Calculated properties

Calculations on CaTiO<sub>3</sub> in the perovskite structure with 6 Sr and 6 Hf substituting for Ca and Ti, respectively, per 8 f.u. (SQS, no configurational averaging, zero stress, space group: P1) with DFT (PBEsol) (remark: not checked against measurements) yield a highest zone-center optical phonon (40-atom cell, no LO-TO splitting) of 817 cm-1.